crystal	space group	theory	result
NaTlBeI4 (sodium thallium beryllium iodide)	P2_1/m	r²SCAN+rVV10	mean Bader effective charge Q_B of Na 0.88 e; mean Bader effective charge Q_B of Tl 0.65 e; mean Bader effective charge Q_B of Be 1.62 e; mean Bader effective charge Q_B of I -0.79 e
GeSi2As3	C2/m	r²SCAN+rVV10	mean Bader effective charge Q_B of Ge 0.25 e; mean Bader effective charge Q_B of Si 0.82 e; mean Bader effective charge Q_B of As -0.63 e
LiNb7O12 (lithium niobium oxide)	P2_1/c	DFT-r2SCAN	mean Bader effective charge Q_B of Li 0.91 e; mean Bader effective charge Q_B of Nb 2.02 e; mean Bader effective charge Q_B of O -1.25 e
BaCa2Ti2O7	I4/mmm	DFT-r2SCAN	mean Bader effective charge Q_B of Ba 1.56 e; mean Bader effective charge Q_B of Ca 1.60 e; mean Bader effective charge Q_B of Ti 2.32 e; mean Bader effective charge Q_B of O -1.34 e